DFT results

| formula | space group | system | method | remark | substitution energy [eV] |
|---|---|---|---|---|---|
| Al5ZnS8 | No. 216 | Cl-for-S substitution (next to 3 Al and 1 Zn), 1 in 32 | PET-MAD-S 1.6 (machine-learned potential) | - | 1.17 |
| BiInO2 | No. 166 | Pb-for-In substitution, 1 in 7 | DFT (r2SCAN) | doubtful | 1.80 |